Calculated properties

r2SCAN+rVV10 run on Fm-3m Pt (110)/Pm-3m TlBr (110) stack (remark: this method failed a lab check: work of separation) finished: work per unit area to separate the interface into two free surfaces = 1.50 J/m²
r2SCAN+rVV10 run on P6422 TaSi2 (10-11)/Cmcm ZrSi (010) stack, fit 3 finished: work per unit area to separate the interface into two free surfaces = 2.83 J/m², closest atomic contact across the interface = 2.38 Å, interfacial contact potential = 0.0565 eV
r2SCAN+rVV10 run on R-3m Sb (0001)/P-6m2 WC (10-11) stack finished: work per unit area to separate the interface into two free surfaces = 1.90 J/m², closest atomic contact across the interface = 2.28 Å, interfacial contact potential = 0.0383 eV
r2SCAN+rVV10 run on P6/mmm VB2 (10-11)/P-3m1 CaCd2As2 (0001) stack (remark: this method failed a lab check: work of separation) finished: work per unit area to separate the interface into two free surfaces = 1.16 J/m²
r2SCAN+rVV10 run on Pbcn MgTe2O5 (110)/Fm-3m PbS (110) stack, fit 2 finished: work per unit area to separate the interface into two free surfaces = 0.416 J/m², closest atomic contact across the interface = 2.52 Å, interfacial dipole energy = 0.899 eV
r2SCAN+rVV10 run on Pm-3m BaMoO3 (100)/P213 CoSi (100) stack finished: work per unit area to separate the interface into two free surfaces = 2.03 J/m², closest atomic contact across the interface = 1.81 Å, interfacial contact potential = -1.55 eV
r2SCAN+rVV10 run on Fm-3m TbAs (100)/I4/mcm Ta2B (001) stack finished: work per unit area to separate the interface into two free surfaces = 2.99 J/m², closest atomic contact across the interface = 2.89 Å, interfacial contact potential = -1.06 eV
r2SCAN+rVV10 run on F-43m YPtSb (100)/Fm-3m LiH (100) stack finished: work per unit area to separate the interface into two free surfaces = 1.06 J/m², closest atomic contact across the interface = 1.68 Å, interfacial dipole energy = 1.55 eV
r2SCAN+rVV10 run on P4/nmm SnO(001) on R-3m B6O(01-12) finished: work per unit area to separate the interface into two free surfaces = 2.14 J/m², closest atomic contact across the interface = 2.18 Å, interfacial dipole energy = -1.02 eV
r2SCAN+rVV10 run on P4mm BaTiO3(210) on R-3m RbNdS2(10-14) finished: work per unit area to separate the interface into two free surfaces = 1.29 J/m², closest atomic contact across the interface = 2.40 Å, interfacial dipole energy = 0.218 eV
r2SCAN+rVV10 run on I-42d CaGeN2 (100)/P-3m1 CaMg2N2 (10-11) stack finished: work per unit area to separate the interface into two free surfaces = 1.19 J/m², closest atomic contact across the interface = 1.25 Å, interfacial dipole energy = 2.57 eV
r2SCAN+rVV10 run on R-3m RbLuO2 (10-14)/P21/c La2SiO5 (100) stack finished: work per unit area to separate the interface into two free surfaces = 1.28 J/m², closest atomic contact across the interface = 2.42 Å, interfacial dipole energy = -0.679 eV
r2SCAN+rVV10 run on Pmn21 Ag3PS4 (110)/Pna21 MgGeN2 (100) stack finished: work per unit area to separate the interface into two free surfaces = 0.987 J/m², closest atomic contact across the interface = 2.16 Å, interfacial dipole energy = 0.642 eV
r2SCAN+rVV10 run on P4mm BaTiO3 (210)/R-3m KYS2 (10-14) stack finished: work per unit area to separate the interface into two free surfaces = 1.37 J/m², closest atomic contact across the interface = 2.27 Å, interfacial dipole energy = 0.0639 eV
r2SCAN+rVV10 run on C2/c LaNbO4 (110)/R-3m YOF (0001) stack finished: work per unit area to separate the interface into two free surfaces = 0.612 J/m², closest atomic contact across the interface = 2.48 Å, interfacial dipole energy = -0.811 eV
r2SCAN+rVV10 run on I41/amd Sn (100)/R3m BaTiO3 (11-20) stack (remark: this method failed a lab check: work of separation) finished: work per unit area to separate the interface into two free surfaces = 0.673 J/m²
r2SCAN+rVV10 run on C2/m TaTe2(20-1) on P63/mmc Ru(10-11) finished: work per unit area to separate the interface into two free surfaces = 1.90 J/m², closest atomic contact across the interface = 2.56 Å, interfacial contact potential = -0.0710 eV
r2SCAN+rVV10 run on Pnma Sr3SiO (010)/F-43m SiC (100) stack finished: work per unit area to separate the interface into two free surfaces = 2.73 J/m², closest atomic contact across the interface = 1.63 Å, interfacial dipole energy = -2.26 eV
r2SCAN+rVV10 run on I4/mmm Li2CN2 (100)/Pnma Sr2Sn (001) stack finished: work per unit area to separate the interface into two free surfaces = 0.712 J/m², closest atomic contact across the interface = 2.53 Å, interfacial dipole energy = -0.404 eV
r2SCAN+rVV10 run on F-43m InAs (110)/P42/mnm TiO2 (110) stack finished: work per unit area to separate the interface into two free surfaces = 0.235 J/m², closest atomic contact across the interface = 1.80 Å, interfacial dipole energy = -1.05 eV
r2SCAN+rVV10 run on F-43m NdPdBi (110)/P3221 SiO2 (01-11) stack finished: work per unit area to separate the interface into two free surfaces = 1.24 J/m², closest atomic contact across the interface = 2.22 Å, interfacial dipole energy = -0.869 eV
r2SCAN+rVV10 run on F-43m ZnS (110)/Fm-3m PoO2 (110) stack finished: work per unit area to separate the interface into two free surfaces = 1.12 J/m², closest atomic contact across the interface = 1.96 Å, interfacial dipole energy = 1.81 eV
r2SCAN+rVV10 run on P213 CoSi (110)/P42/mnm TaO2 (100) stack finished: work per unit area to separate the interface into two free surfaces = 1.19 J/m², closest atomic contact across the interface = 1.72 Å, interfacial contact potential = 0.522 eV
r2SCAN+rVV10 run on Cmcm Zr3AlN (001)/P-6m2 MoC (11-20) stack finished: work per unit area to separate the interface into two free surfaces = 3.79 J/m², closest atomic contact across the interface = 1.99 Å, interfacial contact potential = -0.267 eV
r2SCAN+rVV10 run on Fd-3m ScNi2 (100)/Fm-3m Cs2PbCl6 (100) stack (remark: this method failed a lab check: work of separation) finished: work per unit area to separate the interface into two free surfaces = 0.741 J/m²
r2SCAN+rVV10 run on Pm-3m HoHg (110)/Fm-3m TaN (100) stack finished: work per unit area to separate the interface into two free surfaces = 2.34 J/m², closest atomic contact across the interface = 2.36 Å, interfacial contact potential = 0.808 eV
r2SCAN+rVV10 run on Ag(111) on LaAlO3(11−20) (rhombohedral perovskite structure) (remark: this method failed a lab check: a work of adhesion's change between two substrates) finished: reversible work per unit area to separate the interface into two free surfaces = 0.770 J/m², min(W_sep, 2γ_metal) = 0.769 J/m², contact angle = 112 °
r2SCAN+rVV10 run on Fd-3m Ge (110)/Pm-3m UO3 (110) stack finished: work per unit area to separate the interface into two free surfaces = 1.14 J/m², closest atomic contact across the interface = 1.87 Å, interfacial dipole energy = -0.512 eV
r2SCAN+rVV10 run on Fm-3m Pt(111) on P-4m2 InGaAs2(100) [zincblende (110)] (remark: this method failed a lab check: work of separation) finished: work per unit area to separate the interface into two free surfaces = 2.42 J/m²
r2SCAN+rVV10 run on P4/nmm CaHCl (001)/I-42d CuInS2 (110) stack finished: work per unit area to separate the interface into two free surfaces = 0.318 J/m², closest atomic contact across the interface = 2.76 Å, interfacial dipole energy = -0.427 eV
r2SCAN+rVV10 run on 4H SiC (11-20)/P63mc ZnO (10-10) stack finished: work per unit area to separate the interface into two free surfaces = 2.65 J/m², closest atomic contact across the interface = 1.68 Å, interfacial dipole energy = 1.08 eV
r2SCAN+rVV10 run on Fm-3m ThN (100)/C2/m Lu2Si2O7 (110) stack (remark: this method failed a lab check: work of separation) finished: work per unit area to separate the interface into two free surfaces = 1.07 J/m²